compound & symmetry & case & observed & method & remark & result \\
\hline
Ga3AgPd4La2 & P-4m2, tetragonal & - & - & optB88-vdW & doubtful: the k-mesh, or the interpolation on it, may be too coarse & D(E) averaged from about 0.4 eV below to about 0.4 eV above EF 0.570 states/eV per atom \\
FeSeS & P2_1/c, monoclinic & - & - & HISS & - & calculated minimum direct band gap 3.210 eV \\
(010)-oriented CoY6Br10 surface & P-1, triclinic & film 8.0 angstroms in thickness & - & hybrid DFT (HSE06) & - & total magnetic moment per atom 0.1 μB/atom \\
(010)-oriented Ni3PtCr surface & C2/m, monoclinic & film 7.2 angstroms in thickness & - & DFT (r2SCAN) & - & average nearest-neighbour interatomic distance 2.352 angstrom; geometric slab thickness excluding atomic radii 5.404 angstrom; min. internuclear distance 1.782 angstrom \\
SnPbSSe & R3m, rhombohedral & - & - & r2SCAN+rVV10 & doubtful: the gap is so narrow that the bands may be crossed or inverted & calculated minimum direct band gap 0.123 eV \\
LaCuZnGa2 & I-4m2 & - & - & DFT (PBEsol) & - & cell volume per atom 18 Å³/atom \\
Sn6SiO8 & F-43m, cubic & - & - & DD-r2SCANH & - & calculated width of the largest electronic gap close to EF 2.887 eV; calculated E_LUMO − E_HOMO 2.887 eV \\
NiPt6Co5 & Immm, orthorhombic & neutral Pt vacancy (next to 6 Co, 2 Ni and 4 Pt), vs. pure elements, 36 atoms/cell & - & DFT (PBEsol) & - & ΔEf 2.2 eV \\
HgPd5Se & P4/mmm, tetragonal & Cl-on-Se substitution, site fraction 1/4 & - & r2SCAN+SOC & - & D(E) averaged from about 0.4 eV below to about 0.4 eV above EF 0.431 states/eV per atom \\
Zn3Ni2Rh & P4/mmm, tetragonal & - & - & DFT (PBEsol) & - & D(E) averaged from about 0.2 eV below to about 0.2 eV above EF 0.348 states/eV per atom; VRH shear modulus G 65.56 GPa; Young's modulus (Voigt–Reuss–Hill average) 175.5 GPa; elastic stiffness coefficient c11 210.6 GPa; elastic stiffness coefficient c12 177.2 GPa; elastic stiffness coefficient c13 151.7 GPa \\
(110)-oriented CoSc2Mg surface & P4/mmm, tetragonal & film 6.6 angstroms in thickness & - & DFT (r2SCAN) & doubtful & D(E) averaged from about 0.2 eV below to about 0.2 eV above EF 0.667 states/eV per atom \\
(110)-oriented AgYLaMg surface & P4mm, tetragonal & film 5.3 angstroms in thickness & - & hybrid DFT (HSE06) & - & D(E) averaged from about 0.2 eV below to about 0.2 eV above EF 0.520 states/eV per atom \\
InNi8Sc3 & R3m, rhombohedral & Mg-on-In substitution, site fraction 1/4 & - & DFT (r2SCAN) & - & lattice constant a 4.832 angstrom; unit cell dimension c 23.73 angstrom; average bond length at the dopant site (16 nearest neighbors) 2.854 angstrom; volumetric strain based on volume per atom -0.275 % \\
HfSeTe & C2/m, monoclinic & two-dimensional (2D) nanosheet, 3 monolayers & - & HSE06+D3(BJ) & - & calculated band-gap energy 0.4 eV \\
RhIr2 & I4/mmm, tetragonal & - & - & DFT (r2SCAN) & - & D(E) averaged from about 0.2 eV below to about 0.2 eV above EF 0.969 states/eV per atom; mean carrier speed at the Fermi energy 6.306 10⁵ m/s \\
(100)-oriented CoMn surface & Pmma, orthorhombic & film 7.8 angstroms in thickness & - & DFT (PBEsol) & - & D(E) averaged from about 0.2 eV below to about 0.2 eV above EF 1.441 states/eV per atom \\
(111)-oriented Al2Ti6C surface & Fm-3m, cubic & film 4.7 angstroms in thickness & - & DFT (PBEsol) & - & work function Φ 4.3 eV \\
Ca2Mg4Zn & R-3m & - & - & vdW-DF2 & - & cell volume per atom 26 Å³/atom \\
Cu3Au-type Ni3Pt & - & Mo-on-Pt substitution, site fraction 1/8 & - & DFT (r2SCAN) & - & lattice constant a 3.619 angstrom; average bond length at the dopant site (12 nearest neighbors) 2.533 angstrom; volumetric strain based on volume per atom -0.318 % \\
HfTi2VN4 & P4mm & Zr substituting for Ti (site 1 of 2), 1 in 8 & - & hybrid DFT (HSE06) & - & D(E) averaged from about 0.4 eV below to about 0.4 eV above EF 0.407 states/eV per atom \\
GaInS2Se & Cmc2_1, orthorhombic & two-dimensional (2D) nanosheet, 2 monolayers & - & HSEsol & - & EA 4.4 eV \\
ZnCoRhTa & I-4m2, tetragonal & neutral Ta vacancy, vs. pure elements, 32 atoms/cell & - & hybrid DFT (HSE06) & doubtful: it includes the strain energy of another functional's geometry & ΔEf 4.0 eV \\
Al2Ni2TaTiSi2 & Pmm2, orthorhombic & - & - & optB86b-vdW & - & calculated band-gap energy 0.0 eV \\
stannite-type copper cadmium tin selenide & - & - & a = 5.831, c = 11.394 Å (stannite, 300 K) & DFT (r2SCAN) & - & lattice constant a 5.857 angstrom; unit cell dimension c 11.46 angstrom \\
Al2Ga3InP6 & Pmm2, orthorhombic & neutral P vacancy (site 6 of 6), vs. pure elements, 24 atoms/cell & - & DFT (PBEsol) & - & ΔEf 3.4 eV \\
Ag2MgGeSe4 & C2, monoclinic & - & - & DFT (PBEsol) & - & strong-absorption onset (α = 10 μm⁻¹) 1.512 eV; R(589 nm) 24.24 %; n(589 nm) 2.482; Im(ñ) at 589 nm 0.990; n(193 nm) 1.881; Im(ñ) at 193 nm 2.047 \\
AlCo2Zr & Pm-3m, cubic & - & - & MACE-MPA-0 (machine-learned potential) & - & compression modulus 157 GPa \\
(010)-oriented Ca3Sr2Ba4 surface & C2/m, monoclinic & film 9.3 angstroms in thickness & - & HISS & - & D(E) averaged from about 0.2 eV below to about 0.2 eV above EF 1.387 states/eV per atom \\
SiO2 (silicon dioxide) & - & (10-11) slab, slab thickness of about 14 Å & - & WC & - & ionization potential 6.7 eV \\
(101)-oriented Cu2La2CaO6 surface & I4/mmm, tetragonal & film 7.4 angstroms in thickness & - & DFT (PBEsol) & - & work function Φ 4.3 eV \\
ordered Hf0.375Ti0.625Si & Pm, monoclinic & Sb-on-Si substitution (site 4 of 8), site fraction 1/16 & - & DFT (r2SCAN) & - & substitution energy 2.0 eV \\
Ca3SiO & Imma, orthorhombic & Cr-on-Ca substitution (11-fold site), site fraction 1/18 & - & DFT (r2SCAN) & - & substitution energy 2.4 eV \\